DFT results

HSE06 on r2SCAN geometries predicts that a Ga atom (neighbours O at 1.86, 1.92, 1.94 and 1.96 Å; H at 1.65 Å; nearest metal Zn at 2.81 Å; 1.65 Å from the defect) at interstitial H (charge -1; as H on metal; nearest metals Ga at 1.7 Å, Zn at 1.7 Å, Zn at 2.8 Å, Ga at 3.1 Å and Zn at 3.2 Å) in InGaZnO₄ with an amorphous structure (remark: such values missed their lab check; a learned potential made the glass; usually not the lowest form at this charge) has a quadrupole coupling C_Q of ⁷¹Ga of 6.7 MHz and a field-gradient asymmetry η of 0.45.